First-principles data

Calculations on Cd4Te2SeS (I-4) with r²SCAN+rVV10 yield an elastic shear modulus of 14 GPa and a modulus of elasticity in tension of 40 GPa.
With r2SCAN meta-GGA, we obtain for Cs2BeSiTe4 (C2) an elastic shear modulus of 6 GPa and a modulus of elasticity in tension of 16 GPa.
With r2SCAN meta-GGA, we obtain for Hf6W3Mo2Re6Zn (C2) an elastic shear modulus of 83 GPa and a modulus of elasticity in tension of 223 GPa.
Calculations on CrC₇O₅NHF₂ (P1̄) with r²SCAN+rVV10 yield an elastic shear modulus of 6 GPa and a modulus of elasticity in tension of 15 GPa.
With r2SCAN meta-GGA, we obtain for Ga4O5 (C2/m) an elastic shear modulus of 47 GPa and a modulus of elasticity in tension of 127 GPa.
Calculations on BaZn₂As₂O₈ (R3̄) with r2SCAN meta-GGA yield an elastic shear modulus of 39 GPa and a modulus of elasticity in tension of 98 GPa.
With r2SCAN meta-GGA, we obtain for SrSi4O9 (P21) an elastic shear modulus of 34 GPa and a modulus of elasticity in tension of 82 GPa.
With r2SCAN meta-GGA, we obtain for ordered Ba₁.₅Sr₀.₅GaSbO₆ (P6₃mc) an elastic shear modulus of 84 GPa and a modulus of elasticity in tension of 212 GPa.